DFT results

| Formula | Space group | Theory | Formation energy by a learned potential, on a structure that it relaxed and DFT didn't [eV per atom] | Energy above rivals by a learned potential, on a structure that it relaxed and DFT didn't [meV per atom] |
|---|---|---|---|---|
| Al2BiNaO6 | R3 | a learned potential, on a structure that the potential relaxed and DFT didn't | -2.247 | 126 |